crystal & space group & functional & energy separation between the two highest valence bands [eV] \\
\hline
PbLaInCl$_6$ & #163 & r²SCAN+rVV10 & 0.00 \\
Cd4Te3Se & Pmm2 & r²SCAN+rVV10 & 0.00 \\
C$_2$H$_{11}$N$_2$O$_4$P & #14 & r²SCAN+rVV10 & 0.00 \\
Na$_3$Th(PO$_4$)(P$_2$O$_7$) & #2 & r2SCAN & 0.00 \\
Li$_7$N$_2$Br & #65 & r2SCAN & 0.15 \\
beta-boracite (Mg$_3$B$_7$O$_{13}$Cl) & - & r2SCAN & 0.00 \\
RbKHg$_2$Br$_6$ & #146 & r²SCAN+rVV10 & 0.00 \\
MgTi$_2$O$_2$(PO$_4$)$_2$ & #14 & r2SCAN & 0.00 \\
KLiPtBr$_6$ & #149 & r²SCAN+rVV10 & 0.06 \\
Cs$_2$KTaTe$_4$ & #121 & r²SCAN+rVV10 & 0.00 \\
Ga$_2$PoSe$_2$ & #109 & r²SCAN+rVV10 & 0.00 \\
Sn$_2$SiSe$_4$ & #14 & r²SCAN+rVV10 & 0.18 \\
K3Sc3ZrSe8 & R-3m & r²SCAN+rVV10 & 0.00 \\
B (boron) & #58 & r2SCAN & 0.13 \\
YSbO$_3$ & #160 & r2SCAN & 0.35 \\
HfZr3O8 & P-1 & r2SCAN & 0.13 \\
CuInMo2O8 & C2/c & r2SCAN & 0.11 \\
(HCl)$_2$(Cl$_2$) & #8 & r²SCAN+rVV10 & 0.18 \\
C$_{10}$H$_8$F$_2$O$_2$ & #2 & r²SCAN+rVV10 & 0.02 \\
ScNbCo$_2$Sb$_2$ & #31 & r2SCAN & 0.13 \\
Pb9TiO11 & P4 & r²SCAN+rVV10 & 0.23 \\
C$_{23}$H$_{30}$O$_9$ & #1 & r²SCAN+rVV10 & 0.03 \\
Sr$_6$As$_2$PN & #14 & r²SCAN+rVV10 & 0.00 \\
C$_5$H$_{10}$Cl$_2$O$_2$ & #9 & r²SCAN+rVV10 & 0.00 \\
RbLaMgS$_3$ & #63 & r²SCAN+rVV10 & 0.00 \\
Tl$_2$SnAs$_2$O$_6$ & #164 & r²SCAN+rVV10 & 0.00 \\
C11H11BrO2S & P-1 & r²SCAN+rVV10 & 0.03 \\
C$_2$H$_{10}$ClN$_2$O$_2$P & #4 & r²SCAN+rVV10 & 0.09 \\
C$_9$H$_{16}$B$_{10}$N$_2$ & #2 & r²SCAN+rVV10 & 0.00 \\
BaSr$_3$F$_8$ & #221 & r2SCAN & 0.17 \\
C$_9$H$_6$O$_2$ & #2 & r²SCAN+rVV10 & 0.07 \\
K$_2$PdBr$_4$F$_2$ & #12 & r²SCAN+rVV10 & 0.43 \\